Calculated properties

crystal & case & functional & mean O–Ga distance over 3 neighbors of the defect O atom in a 64-site cell with one k-point [Å] & total spin magnetic moment [Bohr magnetons] \\
\hline
zinc-blende GaAs & substitutional Sn on the Ga site neighboring substitutional O on the As site, 0 charge state, C_3v configuration & DFT (r2SCAN) & 2.003 & 0 \\